- amorphous InGaO_x (In/Ga = 1/2), H atom (neighbours Ga at 1.57 Å (which has 4 O); nearest O at 2.42 and 2.69 Å; H at 2.04 Å) at an O vacancy holding two H (charge 0; as two H on metals; the missing O was bonded to 1 In and 2 Ga; nearest metals Ga at 2.0 Å, Ga at 2.2 Å, In at 2.3 Å, Ga at 2.8 Å and Ga at 3.5 Å): LAK on r²SCAN geometries (remark: such values missed their lab check, which had only other elements; a learned potential made the glass) quadrupole coupling C_Q of ²H 0.075 MHz, field-gradient asymmetry η 0.07
- α-Al₂O₃, Be replacing Al (Be_Al), charge +2, spin 3/2, about C3 symmetry, nucleus: Al with 6 O at 1.83 to 2.00 Å, 1.9 Å from the atom with the most spin, mean of 3 alike: r²SCAN on HSE06 geometries quadrupole coupling eQVzz/h of ²⁷Al -2.25 MHz, net spin on the atom (in its Voronoi cell) -0.007 electrons
- an adlayer of NH on Rh(100), 1.16 nm² cell: rev-vdW-DF2 work function (6.9 per nm²) 3.54 eV, mean Bader charge per adsorbate (6.9 per nm²) -0.59 e
- clean RuO₂(110) surface, ordered monolayer of the carboxylic acid C19H38O2 (R-COOH → RCOO* + H*, R = octadecyl, H* on a surface anion), grafting density 2.55 molecules/nm², 1 per simulation cell: r²SCAN+rVV10 on rev-vdW-DF2 geometries (remark: not checked against measurements; r2SCAN+rVV10's magnetism here may be an artefact; without spin, though the layer may be magnetic) reaction energy per molecule (from the uncoated surface and the gas, negative if favourable) -4.31 eV
- interstitial O near the interface of amorphous HfO2 on amorphous In3GaZn2O8, 1.0 Å into the amorphous HfO2 from interface 1, bonded to 2 Hf + 1 O + 1 Zn at charge +2, bonded to 1 Hf + 1 In + 1 Zn at charge -2: HSE06 hybrid DFT (remark: one site in one model; a metastable level; this method missed its lab check) transition level above valence band of amorphous In3GaZn2O8 (0/-1) 1.98 eV, transition level below conduction band of amorphous In3GaZn2O8 (0/-1) 0.28 eV, transition level above valence band of amorphous HfO2 (0/-1) 2.40 eV, transition level below conduction band of amorphous HfO2 (0/-1) 3.15 eV, transition level above valence band of amorphous In3GaZn2O8 (-1/-2) 1.22 eV, transition level below conduction band of amorphous In3GaZn2O8 (-1/-2) 1.05 eV
- amorphous InGaO_x (In/Ga = 2/1), O atom (bonded to 3 In; 2.89 Å from the defect) at an O vacancy (charge +2; the missing O was bonded to 2 In and 1 Ga; nearest metals Ga at 2.1 Å, In at 2.3 Å, In at 2.4 Å, In at 3.4 Å and In at 3.6 Å): LAK on r²SCAN geometries (remark: such values missed their lab check; a learned potential made the glass) quadrupole coupling C_Q of ¹⁷O 5.33 MHz
- cubic InP (F-43m), K replacing In (K_In), q = -2, K relaxed off-site, no electron–phonon scattering, defect density 1e20 cm⁻³: PBEsol (partly with r²SCAN force constants) + T-matrix and Boltzmann transport (remark: the same calculation in r2SCAN missed its lab check on dopants that give free carriers; the defect's scattering is probably a little low) reduction of the lattice thermal conductivity at 300 K 75 %, added thermal resistivity at 300 K 57 m K/kW
- cubic VN (Fm-3m), cleavage fracture on (110) planes, separated between two adjacent mixed V–N layers, originally 1.45 Å apart: r2SCAN meta-GGA (remark: in r2SCAN the structure is unstable, or nearly so, even before it's strained; r2SCAN probably overstates the clean faces' magnetism) rigid separation energy (at a rigid opening of 0.15 Å) 0.197 J/m², rigid separation energy (at a rigid opening of 0.3 Å) 0.673 J/m², rigid separation energy (at a rigid opening of 0.45 Å) 1.275 J/m², rigid separation energy (at a rigid opening of 0.49 Å) 1.442 J/m², rigid separation energy (at a rigid opening of 0.6 Å) 1.900 J/m², rigid separation energy (at a rigid opening of 0.8 Å) 2.679 J/m²
- A-La₂O₃, vacancy–Hf defect pair (Vac_La–Hf_La), ground-state configuration in each charge state: HSE06 hybrid DFT (remark: an unsure charge correction; not checked against measurements) relaxation volume (charge -3, Fermi level at the valence band top) 7.3 Å³, relaxation volume (charge -3, Fermi level at the conduction band bottom) 4.8 Å³
- HfZrO4 (Pc), Y on Zr's site next to Y on Zr's site, polar orthorhombic phase, Hf and Zr in alternate (001) planes, charge -1, spin 1/2, about C1 symmetry, nucleus: Hf with 7 O at 2.05 to 2.21 Å, 2.17 Å from the atom with the most spin: DD-PBE0 on HSE06 geometries (remark: this charge is never the stable one; the isotropic part lacks core polarization) isotropic ¹⁷⁷Hf hyperfine coupling a -18.9 MHz, axial ¹⁷⁷Hf hyperfine coupling b (A∥ = a + 2b) 0.62 MHz
- amorphous SiO₂ surface with 4.1 fluorine atoms per square nanometer, etch step (*O)SiF3 + HCl(g) → *OH + SiClF3(g) (HCl breaking the last Si-O back bond; once the site has reacted with 2 HF), initial d(Si-F) = 1.56, 1.57, 1.57 Å and d(Si-O) = 1.60 Å at the reacting Si, 1.60 Å bond broken, cell area 1.45 nm²: HSE06-D3(BJ)//r²SCAN+rVV10 (remark: one edge is a state of the slab's back; one patch of a glass that a learned potential made; one site of one small amorphous model; the surface is metastable, as it has a lower form) lowest unoccupied level of the slab (after the step, with any gaseous product gone, relative to vacuum) -1.83 eV
- Si_Al near the a-Al₂O₃/a-SiO₂ interface, layer: amorphous Al₂O₃, distance from interface 2: 1.0 Å, bonded atoms: 4 O: r2SCAN meta-GGA (remark: one site in one model; shallow levels aren't counted) stable charge across the gap of amorphous Al2O3 1 e
- N₂H₄* → NH₂NH* + H* on Ir(111) precovered with 2.9 PF₃/nm², 1.03 nm² of surface per periodic cell: harmonic transition-state theory on r²SCAN+rVV10//rev-vdW-DF2 (remark: the same calculation in rev-vdW-DF2 missed its lab check on clean surfaces' barriers; any barrier to entering the layer is left out) log10 of the reaction probability per collision from the gas (300 °C, if the layer doesn't block it) 0.0
- the aqueous cleavage of the Si-O bond of Si(OH)F2-OSiH3 (a cluster model of SiO2) by OH⁻, 4 further explicit waters, etchant at 1 mol/L, associative path: ωB97M-V/SMD//B3LYP-D4 (remark: this method missed its lab check) electronic energy of the product complex relative to the separated reactants -102.9 kJ/mol
- the second intermediate in the aqueous oxidation of the Ga-P bond of Ga(OH)2(H2O)-PH2 (a cluster model of GaP) by H2O2, 6 further explicit waters, etchant at 1 mol/L, multistep oxidation; at this point: with the bond whole and a new group other than water on the metal: ωB97M-V/SMD//B3LYP-D4 Ga-P Wiberg bond order (bond to the leaving group) 0.44, intrinsic atomic orbital charge on the central Ga 1.20 e, intrinsic atomic orbital charge on the leaving P 0.23 e
- hydrogen-passivated Si(100)-2×1 surface with one hydrogen atom on each dimer atom, etch step (*Si)SiI3 + I2(g) → *SiI + SiI4(g) (I2 breaking the last Si-Si back bond; once the site has reacted with 2 HI), computational cell spanning 1.18 nm² in the surface plane: r²SCAN+rVV10 (remark: its k-points omit Γ, so the gap may be too wide) highest occupied level of the slab (before the step, relative to vacuum) -5.51 eV, lowest unoccupied level of the slab (before the step, relative to vacuum) -3.72 eV
- diamond-cubic Ge (Fd-3m), substitutional Na impurity (Na_Ge), q = -3, Na relaxed off-site to a vacancy–interstitial-like geometry, no electron–phonon scattering, defect density 1e20 cm⁻³: PBEsol (partly with r²SCAN force constants) + T-matrix and Boltzmann transport (remark: the same calculation in r2SCAN missed its lab check on dopants that give free carriers; from a small supercell, whose images affect the defect strongly; the host's gap nearly or wholly closes in this functional; rough, as an atom is too loosely held to be harmonic; sensitive to a small gap between the defect's levels) mean phonon-defect scattering rate from the force-constant change alone (0.5 THz) 0.41 ns⁻¹, mean phonon-defect scattering rate from the force-constant change alone (1 THz) 17 ns⁻¹, mean phonon-defect scattering rate from the force-constant change alone (1.5 THz) 110 ns⁻¹, mean phonon-defect scattering rate from the force-constant change alone (2 THz) 110 ns⁻¹, mean phonon-defect scattering rate from the force-constant change alone (3 THz) 97 ns⁻¹, mean phonon-defect scattering rate from the force-constant change alone (4 THz) 110 ns⁻¹
- Si3N4 on the polar faces of GaN, Si atom (bonded to 3 N at 1.64 to 1.71 Å; 1.9 Å from the defect's centre; 4.5 Å into the amorphous Si3N4 from the interface at the N face (000-1) of GaN) at an N vacancy (charge +3; 5.3 Å into the amorphous Si3N4 from the interface at the N face (000-1) of GaN) in a stack: PBEsol ΔSCF on HSE06 geometries (remark: atoms' shifts narrowly missed their lab check; one small model of the interface; includes a wider rearrangement of the stack; the frozen core made Si's shifts 12% too large in test molecules) core-level Si 2p binding-energy shift (relative to the mean line inside the amorphous Si3N4 without the defect) 0.85 eV, initial-state part of the Si 2p shift (relative to the mean line inside the amorphous Si3N4 without the defect) 1.23 eV, final-state (screening) part of the Si 2p shift (relative to the mean line inside the amorphous Si3N4 without the defect) -0.38 eV
- gaseous CoCp(CO)(py), name: carbonyl(cyclopentadienyl)(pyridine)cobalt: PBE0-D3(BJ)//ωB97X-D3(BJ) (remark: not checked against measurements) anion vertical detachment energy 0.93 eV
- clean Nb(110) surface after uptake of 19.6 N atoms/nm², reaction N(g) → N(surface), simulation cell with a 0.92 nm² cross-section parallel to the surface: r²SCAN+rVV10 (remark: this method missed its lab check) mean reaction energy (from zero up to this coverage) -7.49 eV
- a-InGaZnO (In:Ga:Zn = 1:3:6), O atom (bonded to 1 Ga and 2 Zn at 1.85 to 1.97 Å), quenched sample no. 8, free of defects: HSE06 on r²SCAN geometries (remark: such values missed their lab check; a learned potential made the glass) quadrupole coupling C_Q of ¹⁷O 5.49 MHz
- amorphous InZnO_x (In/Zn = 5/1), In atom (neighbours O at 2.04, 2.08, 2.32, 2.38 and 2.52 Å; H at 1.87 Å; nearest metal In at 3.09 Å; 1.87 Å from the defect) at interstitial H (charge -1; as H on metal; nearest metals In at 1.9 Å, In at 1.9 Å, In at 2.3 Å, In at 3.0 Å and Zn at 3.6 Å): LAK on r²SCAN geometries (remark: such values missed their lab check, which had only other elements; a learned potential made the glass; usually not the lowest form at this charge) quadrupole coupling C_Q of ¹¹⁵In 280 MHz, field-gradient asymmetry η 0.21
- diamond (C), substitutional Cd impurity (Cd_C), charge -1, spin 1/2, about C3v symmetry, nucleus: C with 4 C at 1.52 to 1.54 Å, 3.67 Å from the atom with the most spin, mean of 3 alike: r²SCAN on HSE06 geometries (remark: in a test radical the isotropic part was over 25% off the all-electron value) isotropic ¹³C hyperfine coupling a 7.42 MHz, axial ¹³C hyperfine coupling b (A∥ = a + 2b) 1.37 MHz
- a-InGaZnO (In:Ga:Zn = 1:1:2), O atom (bonded to 4 Zn; 3.57 Å from the defect) at an O vacancy with one H 4.3 Å away (charge -1; as H on metal; the missing O was bonded to 2 In and 2 Zn; the metals nearest to the vacant site are In at 1.7 Å, Zn at 1.9 Å, Zn at 2.0 Å, Zn at 2.6 Å and Zn at 3.3 Å): HSE06 on r²SCAN geometries (remark: such values missed their lab check; a learned potential made the glass; it may ionize in a larger cell; metals trap two of the electrons, and in HSE06 such forms are almost never as stable as charge +1; includes a lasting rearrangement of the glass) quadrupole coupling C_Q of ¹⁷O 3.70 MHz
- cubic ordered Mg₀.₁₂₅Zn₀.₈₇₅Se (F-43m), Ge replacing Se (Ge_Se), ordered alloy, 16e Wyckoff site, 4-fold Zn coordination, average bond length 2.47 Å, defect-favouring growth limit, μ_Ge = 0 eV and μ_Se = -1.7 eV referenced to the pure elements: r²SCAN with HSE06 band edges + a polaron self-interaction correction (remark: not checked against measurements) formation energy with Fermi level at valence band top (charge -1) 3.62 eV
- Si3N4 on the polar faces of Al0.25Ga0.75N, N atom (bonded to 2 Si at 1.72 to 1.76 Å and 1 Ga at 1.97 Å; 0.0 Å from the defect's centre; 1.3 Å into the amorphous Si3N4 from the interface at the metal face (0001) of Al0.25Ga0.75N) at an N dangling bond (backed by two Si and one Ga) (charge +1; 1.3 Å into the amorphous Si3N4 from the interface at the metal face (0001) of Al0.25Ga0.75N) in a stack: HSE06 ΔSCF (remark: atoms' shifts narrowly missed their lab check; one small model of the interface; includes a wider rearrangement of the stack; includes this model's interface dipole) core-level N 1s binding-energy shift (relative to the mean line inside the Al0.25Ga0.75N without the defect) 0.35 eV
- amorphous Ga-Zn oxide (Ga:Zn = 2:1), O atom (bonded to 2 Ga and 1 Zn; 3.54 Å from the defect) at interstitial H (charge +1; as a hydroxyl; nearest metals Ga at 2.3 Å, Zn at 2.5 Å, Zn at 2.5 Å, Ga at 2.9 Å and Ga at 3.1 Å): r2SCAN meta-GGA (remark: such values missed their lab check; a learned potential made the glass) quadrupole coupling C_Q of ¹⁷O 5.27 MHz, field-gradient asymmetry η 0.23
- rutile (TiO₂), Au replacing Ti (Au_Ti), net spin moment of 1 μB for the 0 charge state and 0 μB for the -1, metastable (not ground-state) structure at 0 and -1: HISS (remark: one charge is never the lowest (negative U); depends on the cell's size; a lower state was found; such barriers missed their lab check, and real ones can be far lower) classical capture barrier from the configuration-coordinate curves (electron capture at charge 0) 0.33 eV, Marcus capture barrier (electron capture at charge 0) 0.26 eV
- the gas-phase dissociative electron attachment e⁻ + PdF(acac) → Pd(acac)⁻ + F, acac: acetylacetonato: B2GP-PLYP-D3(BJ)//ωB97X-D3(BJ) (remark: not checked against measurements) thermochemical threshold energy at 0 K 2.50 eV
- orthorhombic ZrSi₂ (Cmcm), C49-type, c < a < b, shear on the (010) plane in the [001] direction, all other stresses relaxed: RPBE (remark: not checked against measurements) engineering shear strain at the peak stress 17.5 %
- W(CH₃)₆ adsorbed on the Cl-precovered (6.4 nm⁻²), Si-terminated (112) surface of tetragonal WSi₂, 1.24 nm² of surface per periodic cell: rev-vdW-DF2 (remark: this method missed its lab check on clean surfaces; the surface itself rearranges; an adsorbed state may be short-lived; only a state on top of the layer, and a chemisorbed one may have been missed; the layer has a lower arrangement that the search missed; may include a further rebuilding of the surface) adsorption energy (negative if bound) -0.43 eV
- cubic Sc₂O₃ (Ia-3), Pb replacing Sc (Pb_Sc), site 8a, first coordination shell 6 × O, average site–O distance 2.12 Å: G0W0 from r²SCAN + r²SCAN relaxation energies (remark: spin-orbit coupling matters here, and is left out; the host's gap may be too narrow; not converged with the cell's size; not checked against measurements) transition level above valence band (+1/-1) 3.01 eV